DFT results

Within LDA (VWN), rhombohedral bismuth(III) telluride (Bi2Te3) in R-3m is found to have a calculated minimum direct energy gap of 0.177 eV. Measurements on it find a smallest direct gap of 0.18 eV. orthorhombic Ag2PbSiS4 in Aem2 was studied in LDA (remark: doubtful: it includes the strain energy of another functional's geometry), where its E_f equals -0.4 eV atom⁻¹.